First-principles data

ordered CdGeAs1.5P0.5 [#5] was studied in the study of doping limits (r2SCAN+rVV10, against HSE06's band edges), where its n-type doping limit below the conduction-band bottom equals -0.36 eV and its p-type doping limit above the valence-band top equals -0.24 eV.

orthorhombic antiperovskite Ca3GeO [#62] was studied in the study of doping limits (r2SCAN+rVV10, against HSE06's band edges), where its n-type doping limit below the conduction-band bottom equals -0.33 eV.